Calculated properties

r2SCAN-D4/SMD//B3LYP-D4 gives the aqueous cleavage of the B-N bond of B(NH2)(OH)-NHB(NH2)2 (a cluster model of boron nitride) by HF2⁻ (3 additional explicit water molecules, 1 M etchant, associative mechanism) (remark: this method missed its lab check; the change with temperature is unreliable) a log₁₀(k_TST/s⁻¹) per bond (80 °C, [etchant] = 1 M) of 4.7.
r2SCAN-D4/SMD//B3LYP-D4 predicts that the aqueous cleavage of the Si-O bond of Si(OH)F2-OSiH3 (a cluster model of SiO2) by water (helped by acetic acid) (3 additional explicit water molecules, 1 M etchant, associative mechanism) (remark: this method missed its lab check; the change with temperature is unreliable) has a log₁₀(k_TST/s⁻¹) per bond (80 °C, [etchant] = 1 M) of 6.2.
r2SCAN-D4/SMD//B3LYP-D4 predicts that the aqueous cleavage of the W-O bond of WO2(OH)-OWO2OH (a cluster model of WO3) by OH⁻ (3 further explicit waters, etchant at 1 mol/L, hydrolysis) (remark: this method missed its lab check; the change with temperature is unreliable; the metal has fewer neighbors than in many solids, so may react far more easily than its film; the metal may hold too few waters; ωB97M-V's barriers on metals are below measured ones; forms with a further bridge, which can be much lower, were left out) has a log₁₀(k_TST/s⁻¹) per bond (80 °C, [etchant] = 1 M) of 7.3.
LC-ωPBE-D3(BJ)/SMD//B3LYP-D4 predicts that the aqueous oxidation of the Si-Si bond of Si(OH)3-SiH3 (a cluster model of silicon) by H2O2 (4 further explicit waters, etchant at 1 mol/L, multistep oxidation) (remark: this method missed its lab check; the change with temperature is unreliable) has a log₁₀(k_TST/s⁻¹) per bond (80 °C, [etchant] = 1 M) of -5.7.
LC-ωPBE-D3(BJ)/SMD//B3LYP-D4 gives the aqueous cleavage of the Si-H bond of SiH(SiH3)2-H (a cluster model of silicon) by HF with acetic acid (3 additional explicit water molecules, 1 M preassociated etchant, associative pathway) (remark: this method missed its lab check; the change with temperature is unreliable) a common logarithm of the transition-state theory (TST) rate per bond per second with 1 molar pre-associated etchant at 80 °C of -1.2.
r2SCAN-D4/SMD//B3LYP-D4 gives the aqueous cleavage of the Si-Si bond of SiH(OH)-SiH2 in the ring SiH(OH)(SiH2)3 (a cluster model of amorphous silicon) by F⁻ (3 further explicit waters, etchant at 1 mol/L, associative path) (remark: this method missed its lab check; the change with temperature is unreliable) a log₁₀(k_TST/s⁻¹) per bond (80 °C, [etchant] = 1 M) of 6.2.
ωB97M-V/C-PCM//B3LYP-D4 gives the oxidative attack of Cl2 on the Ge–Si bond of the GeH2(SiH3)–SiH3 cluster model of SiGe in water (etchant conc. 1 M, single-step oxidation, 3 added explicit H₂O) (remark: this method missed its lab check; the change with temperature is unreliable; ωB97M-V's barriers for Ge and SiGe are far above those from measured etch rates) a log₁₀(k_TST/s⁻¹) per bond (80 °C, [etchant] = 1 M) of -5.1.
r2SCAN-D4/SMD//B3LYP-D4 gives the reaction in which H2O2 oxidizes the Si-Si bond of the silicon model cluster SiH2(OH)-Si(SiH3)3 in water (3 extra explicit H2O, [etchant] = 1 M, multistep oxidation pathway) (remark: this method missed its lab check; the change with temperature is unreliable) a log₁₀(k_TST/s⁻¹) per bond (80 °C, [etchant] = 1 M) of 2.8.
PBE0-D3(BJ)/SMD//B3LYP-D4 gives the aqueous oxidation of the Si-H bond of Si(OSiH3)3-H (a cluster model of silicon's native oxide) by HOCl (3 extra explicit H2O, [etchant] = 1 M, multistep oxidation pathway) (remark: this method missed its lab check; the change with temperature is unreliable) a log₁₀(k_TST/s⁻¹) per bond (80 °C, [etchant] = 1 M) of -3.9.
DLPNO-CCSD(T)/CBS//B3LYP-D4 plus ωB97M-V/SMD solvation predicts that Si–C bond cleavage in the SiC or SiCO cluster model Si(OH)3-CH2SiH3 by HF in aqueous solution (1 further explicit water, etchant at 1 mol/L, dissociative path) (remark: this method missed its lab check; the change with temperature is unreliable) has a log₁₀(k_TST/s⁻¹) per bond (80 °C, [etchant] = 1 M) of -14.4.
ωB97M-V/C-PCM//B3LYP-D4 predicts that Si–Cl bond cleavage in SiH3-Cl via acid hydrolysis with H3O⁺ in water (3 additional explicit water molecules, 1 M etchant, associative mechanism) (remark: this method missed its lab check; the change with temperature is unreliable; probably too high, as the hydronium must stay beside the bond) has a log₁₀(k_TST/s⁻¹) per bond (80 °C, [etchant] = 1 M) of 0.4 and a log₁₀(k_TST/s⁻¹) per bond (160 °C, [etchant] = 1 M) of 1.1.
LC-ωPBE-D3(BJ)/SMD//B3LYP-D4 gives the aqueous cleavage of the Ge-H bond of Ge(SiH3)F2-H (a cluster model of SiGe) by HF2⁻ (3 further explicit waters, etchant at 1 mol/L, associative path) (remark: this method missed its lab check; the change with temperature is unreliable; ωB97M-V's barriers for Ge and SiGe are far above those from measured etch rates) a log₁₀(k_TST/s⁻¹) per bond (80 °C, [etchant] = 1 M) of -5.7.